crystal & system & functional & remark & initial-state O 1s binding-energy shift (relative to its element's mean in the defect-free film) [eV] & initial-state O 1s binding-energy shift (relative to the same atom without the defect) [eV] \\
\hline
a-InGaZnO$_{4}$ & O atom (bonded to 2 Ga and 1 Zn; 3.67 Å from the defect) at an O vacancy holding one H (charge -1; as H on metal; the missing O was bonded to 2 Ga and 2 Zn; nearest metals Zn at 2.0 Å, Ga at 2.0 Å, Zn at 2.0 Å, Ga at 2.4 Å and Zn at 3.3 Å) & r2SCAN & not checked against measurements; a learned potential made the glass; metals trap two of the electrons, and in HSE06 such forms are almost never as stable as charge +1; without the cell's charged background, about 0.2 eV higher per unit of positive charge; with the core hole its sign may differ & 0.16 & -0.21 \\